Simulation summary

Crystal; System; Method; Remark; E°_red (vs. SHE) [V]
the aqueous half-reaction [Cu(C2H4N4)(H2O)5]²⁺ + e⁻ ⇌ [Cu(C2H4N4)(H2O)2]⁺ + 3 H2O; ligand, in any protonation state: 3-amino-1,2,4-triazole; r2SCAN-D4/SMD//B3LYP-D4 with 12 explicit outer waters; "the method's mean absolute error on like measurements is 0.30 V; a structure keeps a stray imaginary mode"; 0.18
aqueous half-reaction [MoO2F4]²⁻ + H⁺ + e⁻ ⇌ [MoOF4(OH)]²⁻; -; ωB97M-V/SMD//B3LYP-D4 with 12 explicit outer waters; the method's mean absolute error on like measurements is 0.19 V; 0.35
aqueous half-reaction [Ru(HO2)(H2O)5]³⁺ + e⁻ ⇌ [Ru(HO2)(H2O)5]²⁺; ligand, in any protonation state: peroxide; r2SCAN-D4/SMD//B3LYP-D4 with 12 explicit outer waters; "the method's mean absolute error on like measurements is 0.30 V; a ligand is largely a radical, so the oxidation state is only formal"; 0.94
the aqueous half-reaction [SnCl(OH)4(H2O)]⁻ + 2 H⁺ + 2 e⁻ ⇌ [SnCl(OH)2]⁻ + 3 H2O; -; DLPNO-CCSD(T)/CBS//B3LYP-D4 plus ωB97M-V/SMD solvation with no outer waters; "the same calculation in ωB97M-V/SMD missed its lab check; the method's mean absolute error on like measurements is 0.29 V"; 0.30
aqueous half-reaction [WO2(OH)2(H2O)2] + e⁻ ⇌ [WO(OH)4(H2O)]⁻; -; ωB97M-V/SMD//B3LYP-D4 with no outer waters and a literature proton hydration energy; "this method missed its lab check; the method's mean absolute error on like measurements is 0.49 V"; -0.61
aqueous half-reaction [WO(OH)(H2O)4]²⁺ + e⁻ ⇌ [W(OH)3(H2O)3]⁺; -; r2SCAN-D4/SMD//B3LYP-D4 with 12 explicit outer waters; the method's mean absolute error on like measurements is 0.30 V; -0.94
aqueous half-reaction [Co(C4H4O6)(H2O)4]⁺ + e⁻ ⇌ [Co(C4H4O6)(H2O)3] + H2O; ligand, in any protonation state: L-tartrate; PBE0-D3(BJ)/SMD//B3LYP-D4 with no outer waters and a literature proton hydration energy; "the same calculation in ωB97M-V/SMD missed its lab check; the method's mean absolute error on like measurements is 0.38 V"; 1.87
aqueous half-reaction [MoO2F2(OH)(H2O)]⁻ + e⁻ ⇌ [MoOF2(OH)3]²⁻; -; r2SCAN-D4/SMD//B3LYP-D4 with 12 explicit outer waters; the method's mean absolute error on like measurements is 0.30 V; -0.35
the aqueous half-reaction [Ir(NH3)6]⁴⁺ + e⁻ ⇌ [Ir(NH3)6]³⁺; -; ωB97M-V/C-PCM//B3LYP-D4 with no outer waters and a literature proton hydration energy; the same calculation in ωB97M-V/SMD missed its lab check; 3.41
aqueous half-reaction [Ir(OH)6]²⁻ + e⁻ ⇌ [Ir(OH)6]³⁻; -; ωB97M-V/SMD//B3LYP-D4 with 12 explicit outer waters; the method's mean absolute error on like measurements is 0.19 V; -0.16
aqueous half-reaction [MoOF2(OH)2]⁻ + H2O + H⁺ + e⁻ ⇌ [MoF2(OH)3(H2O)]⁻; -; ωB97M-V/C-PCM//B3LYP-D4 with no outer waters; the same calculation in ωB97M-V/SMD missed its lab check; -0.46
one-electron reduction of [RuF(OH)₂(H₂O)₃]⁺ to [RuF(OH)(H₂O)₄]⁺ with uptake of one H⁺ in water; -; r2SCAN-D4/SMD//B3LYP-D4 with no outer waters; "the same calculation in ωB97M-V/SMD missed its lab check; the method's mean absolute error on like measurements is 0.26 V"; 0.44
aqueous half-reaction [Cu(C2H8N2)(H2O)3]²⁺ + e⁻ ⇌ [Cu(C2H8N2)(H2O)]⁺ + 2 H2O; ligand, in any protonation state: ethylenediamine; PBE0-D3(BJ)/SMD//B3LYP-D4 with no outer waters and a literature proton hydration energy; "the same calculation in ωB97M-V/SMD missed its lab check; the method's mean absolute error on like measurements is 0.38 V"; 0.13
one-electron reduction of [Ir(OH)₃(H₂O)₃]⁺ to [Ir(OH)₂(H₂O)₄]⁺ with uptake of one H⁺ in water; -; PBE0-D3(BJ)/SMD//B3LYP-D4 with no outer waters; "the same calculation in ωB97M-V/SMD missed its lab check; the method's mean absolute error on like measurements is 0.38 V"; 0.81
the aqueous half-reaction [MoOF5]⁻ + e⁻ ⇌ [MoOF5]²⁻; -; ωB97M-V/SMD//B3LYP-D4 with 12 explicit outer waters; the method's mean absolute error on like measurements is 0.19 V; 1.13
the aqueous half-reaction [Mn(HO2)(H2O)5]²⁺ + e⁻ ⇌ [Mn(HO2)(H2O)5]⁺; ligand, in any protonation state: peroxide; PBE0-D3(BJ)/SMD//B3LYP-D4 with 12 explicit outer waters; "the method's mean absolute error on like measurements is 0.19 V; spin-contaminated"; 0.87
the aqueous half-reaction [RuF(H2O)5]³⁺ + e⁻ ⇌ [RuF(H2O)5]²⁺; -; ωB97M-V/SMD//B3LYP-D4 with no outer waters and a literature proton hydration energy; "this method missed its lab check; the method's mean absolute error on like measurements is 0.49 V"; 2.71
the aqueous half-reaction [MoCl(OH)4(H2O)]⁻ + H⁺ + e⁻ ⇌ [MoCl(OH)3(H2O)2]⁻; -; r2SCAN-D4/SMD//B3LYP-D4 with 12 explicit outer waters; the method's mean absolute error on like measurements is 0.30 V; -0.42
aqueous half-reaction [Cu(C5H5N)(H2O)4]²⁺ + e⁻ ⇌ [Cu(C5H5N)(H2O)2]⁺ + 2 H2O; ligand, in any protonation state: pyridine; ωB97M-V/SMD//B3LYP-D4 with no outer waters and a literature proton hydration energy; "this method missed its lab check; the method's mean absolute error on like measurements is 0.49 V"; 0.81
aqueous half-reaction [MoO2F2(OH)]⁻ + H2O + e⁻ ⇌ [MoOF2(OH)3]²⁻; -; r2SCAN-D4/SMD//B3LYP-D4 with no outer waters and a literature proton hydration energy; "the same calculation in ωB97M-V/SMD missed its lab check; the method's mean absolute error on like measurements is 0.26 V"; -1.06
aqueous half-reaction [Pt(OH)2(H2O)4]²⁺ + 2 e⁻ ⇌ [Pt(OH)2(H2O)2] + 2 H2O; -; PBE0-D3(BJ)/SMD//B3LYP-D4 with no outer waters and a literature proton hydration energy; "the same calculation in ωB97M-V/SMD missed its lab check; the method's mean absolute error on like measurements is 0.38 V"; 1.13
aqueous half-reaction [CuF(H2O)5]⁺ + e⁻ ⇌ [CuF(H2O)2] + 3 H2O; -; LC-ωPBE-D3(BJ)/SMD//B3LYP-D4 with no outer waters and a literature proton hydration energy; "the same calculation in ωB97M-V/SMD missed its lab check; the method's mean absolute error on like measurements is 0.44 V"; 0.62
the aqueous half-reaction [Cu(OH)(H2O)5]²⁺ + e⁻ ⇌ [Cu(OH)(H2O)5]⁺; -; ωB97M-V/C-PCM//B3LYP-D4 with no outer waters and a literature proton hydration energy; "the same calculation in ωB97M-V/SMD missed its lab check; a ligand is largely a radical, so the oxidation state is only formal"; 2.80
aqueous half-reaction [Ce(H2PO4)(H2O)8]³⁺ + e⁻ ⇌ [Ce(H2PO4)(H2O)7]²⁺ + H2O; ligand, in any protonation state: phosphate; LC-ωPBE-D3(BJ)/SMD//B3LYP-D4 with no outer waters and a literature proton hydration energy; "the same calculation in ωB97M-V/SMD missed its lab check; the method's mean absolute error on like measurements is 0.44 V"; 2.92
aqueous half-reaction [RuF6]²⁻ + e⁻ ⇌ [RuF6]³⁻; -; r2SCAN-D4/SMD//B3LYP-D4 with no outer waters and a literature proton hydration energy; "the same calculation in ωB97M-V/SMD missed its lab check; the method's mean absolute error on like measurements is 0.26 V"; -1.07
the aqueous half-reaction [Sn(OH)2(H2O)4]²⁺ + 2 e⁻ ⇌ [Sn(OH)2(H2O)] + 3 H2O; -; ωB97M-V/C-PCM//B3LYP-D4 with no outer waters and a literature proton hydration energy; the same calculation in ωB97M-V/SMD missed its lab check; 0.76
aqueous half-reaction [MoOF(OH)4]²⁻ + H⁺ + e⁻ ⇌ [MoF(OH)5]²⁻; -; PBE0-D3(BJ)/SMD//B3LYP-D4 with 12 explicit outer waters; the method's mean absolute error on like measurements is 0.19 V; -0.33
aqueous half-reaction [RuOF4(OH)]⁻ + 2 H⁺ + 2 e⁻ ⇌ [RuF4(OH)(H2O)]⁻; -; PBE0-D3(BJ)/SMD//B3LYP-D4 with 12 explicit outer waters; "the method's mean absolute error on like measurements is 0.19 V; a closed shell was kept, though an open one is lower"; 1.75
aqueous half-reaction [RuO3(OH)(H2O)] + H⁺ + e⁻ ⇌ [RuO(OH)4]; -; r2SCAN-D4/SMD//B3LYP-D4 with no outer waters; "the same calculation in ωB97M-V/SMD missed its lab check; the method's mean absolute error on like measurements is 0.26 V"; 1.35
aqueous half-reaction [VOF2(HF)(H2O)2]⁺ + e⁻ ⇌ [VF3(OH)(H2O)2]; -; LC-ωPBE-D3(BJ)/SMD//B3LYP-D4 with no outer waters and a literature proton hydration energy; "the same calculation in ωB97M-V/SMD missed its lab check; the method's mean absolute error on like measurements is 0.44 V"; 1.93
the aqueous half-reaction [Cu(C2H8N2)2(H2O)]²⁺ + e⁻ ⇌ [Cu(C2H8N2)2]⁺ + H2O; ligand, in any protonation state: ethylenediamine; PBE0-D3(BJ)/SMD//B3LYP-D4 with 12 explicit outer waters; the method's mean absolute error on like measurements is 0.19 V; -0.46
electrode reaction [Fe(CN)₂(H₂O)₄]⁺ + e⁻ = [Fe(CN)₂(H₂O)₄] in aqueous solution; ligand, in any protonation state: cyanide; LC-ωPBE-D3(BJ)/SMD//B3LYP-D4 with no outer waters and a literature proton hydration energy; "the same calculation in ωB97M-V/SMD missed its lab check; the method's mean absolute error on like measurements is 0.44 V"; 1.45